First-principles data

With r²SCAN+rVV10, we obtain for SmYS2I2 (Pmm2, No. 25) an in-plane electron effective mass of 0.97 m₀, a me* (DOS) of 1.7 m₀, an effective density of states in the conduction band at 300 K of 5.6e+19 per cm³, a CB1–CB2 separation of 0.07 eV, a hole mass of 1.1 m₀ and an effective mass of holes within the layers of 1.4 m₀.